Computed values

compound  system  theory  remark  ¹H isotropic hyperfine coupling constant [MHz]  smallest-magnitude principal value of the ¹H hyperfine tensor [MHz]  intermediate-magnitude principal value of the ¹H hyperfine tensor [MHz]  principal value of A(¹H) with the largest magnitude [MHz]
a-InGaZnO4 cooled at a rate of 3 × 10¹² K/s  H atom (neighbours Zn at 1.65 Å (which has 3 O), Zn at 1.95 Å (5 O); nearest O at 2.69 and 2.78 Å) at an O vacancy holding one H (charge 0; as H on metal; the missing O was bonded to 1 In, 1 Ga and 1 Zn; nearest metals Ga at 2.0 Å, In at 2.0 Å, Zn at 2.1 Å, Zn at 2.8 Å and Ga at 3.0 Å)  LAK on r²SCAN geometries  not checked against measurements; a learned potential made the glass; it may ionize in a larger cell; this form is never the stable one in HSE06  147  144  145  152